When a Ga atom (bonded to 3 O at 1.86 to 1.98 Å and 1 Zn at 2.39 Å; 1.4 Å from the defect's centre; 0.6 Å into the amorphous InGa3Zn2O8 from the interface) at an O vacancy (charge 0; 0.2 Å into the amorphous InGa3Zn2O8 from the interface) in a stack of amorphous Al2O3 on amorphous InGa3Zn2O8 is calculated with PBEsol ΔSCF on HSE06 geometries (remark: atoms' shifts narrowly missed their lab check; one small model of the interface), the Ga 2p core-electron binding energy shift (ΔCEBE), zeroed at the interior average of the amorphous InGa₃Zn₂O₈ film without the defect is -0.58 eV, the Ga 2p initial-state shift with respect to the average binding energy in the interior of the amorphous InGa₃Zn₂O₈ without the defect is -0.13 eV and the final-state contribution to the Ga 2p core-level shift relative to the mean line inside defect-free amorphous InGa₃Zn₂O₈ is -0.45 eV. When a C atom (bonded to O and Co, and to 3 Ru of the surface) of intact adsorbed Co(CO)3(NO) on adsorbate-free Ru(0001) (areal coverage of 0.99 per square nanometer) is calculated with PBEsol ΔSCF on r2SCAN+rVV10 geometries (remark: not checked against measurements; partly dissociated, with a bond stretched by over 18%), the C 1s CLS with the bare substrate's work function added, vs. gaseous Co(CO)₃(NO) (C site bonded to O and Co) is -3.04 eV. We ran r²SCAN on Cu₆Sn₅ (C2/c, #15) (η′-phase structure, axes b < c < a, β = 98°, in shear on (100) along [010], other stresses relaxed) (remark: this method missed its lab check; earlier instabilities weren't tested) and found that its ideal shear strength (first maximum of the true stress) is 6.06 GPa. We ran RPBE//rev-vdW-DF2 on CH₂NH₂_ad → CH₂_ad + NH₂_ad on NiSi(010) (Ni/Si-term., b < a < c) and found that its activation barrier relative to the adsorbed reactant is 1.20 eV.